crystal	space group	system	theory	result
AgMgAlS3	Cc	P on S's site	r2SCAN+rVV10	width of the acceptor-related luminescence band at room temperature 0.33 eV; HR factor of the defect 7.4
LiBi3SiO7	P63	N on O's site	r2SCAN	width of the acceptor-related luminescence band at room temperature 0.57 eV
ZnBeS2	#33	phosphorus dopant on a sulfur site	the study of a defect (r2SCAN, along one configuration coordinate)	width of the acceptor-related luminescence band at room temperature 0.41 eV; HR factor of the defect 10.0
NaW2O5(AsO4)	#19	nitrogen dopant on an oxygen site	r2SCAN	width of the acceptor-related luminescence band at room temperature 0.76 eV